Simulation summary

a single H adatom on Mg(0001) was studied in r2SCAN+rVV10, where its distance to the nearest Mg atom (at the easiest hop's saddle) equals 1.89 Å, its height above the clean surface's outermost atom (at the easiest hop's saddle) equals 1.00 Å and its magnitude of its Hirshfeld spin moment (at the easiest hop's saddle) equals 0.00 μB.